Calculations on a surface O atom (bonded to H and Si, and to Mo of the adsorbate; donating an H bond to O; level with the adsorbate-free surface's top heavy atom) beside intact adsorbed MoOCl4 on a-SiO2 (4.1 OH/nm²) (θ = 0.69 nm⁻²) with r²SCAN+rVV10 (remark: one small patch, and a learned potential made the glass; the surface is metastable, as it has a lower form) yield a bond length O-H of 1.00 Å, a bond length O-Si of 1.63 Å, a bond length O-Mo (to the adsorbate) of 2.42 Å and a hydrogen-bond length from H to its acceptor (donated to O) of 1.57 Å.